When the aqueous cleavage of the Si-Si bond of Si(OH)3-SiH3 (a cluster model of silicon) by water (1 further explicit water, in pure water, associative path) is calculated with ωB97M-V/C-PCM//B3LYP-D4 (remark: this method missed its lab check; the change with temperature is unreliable), the log₁₀(k_TST/s⁻¹) per bond (pure H₂O, 80 °C) is -6.5 and the log₁₀(k_TST/s⁻¹) per bond (pure H₂O, 160 °C) is -4.1.
When aqueous Si–C bond cleavage by H2O, assisted by NH3, in the low-k organosilicate model cluster Si(OH)3-CH3 (microsolvated by 3 extra waters, 1 mol/L etchant, associative route) is calculated with DLPNO-CCSD(T)/CBS//B3LYP-D4 plus ωB97M-V/SMD solvation (remark: this method missed its lab check; the change with temperature is unreliable), the log10 of the per-bond transition state theory rate in s⁻¹ at 80 °C in 1 M etchant is -14.0.